DFT results

At the PBE level, monoclinic ordered SnGe$_{0.5}$Si$_{1.5}$N$_4$ [Pm] (remark: doubtful: it includes the strain energy of another functional's geometry) shows a heat of formation of -0.31 eV atom⁻¹.